{"compound": "silver cobalt oxide (AgCoO₂)", "space_group": "P6₃mc, no. 186", "method": "BLYP", "energy relative to the R-3m structure [meV/atom]": 4.59}
{"compound": "antimony (Sb)", "space_group": "Pm3̄m, no. 221", "system": "relaxed from Pm-3m", "method": "PET-OMAD-S (machine-learned potential)", "remark": "doubtful: it includes the strain energy of another functional's geometry", "energy relative to the R-3m structure [meV/atom]": 0.05}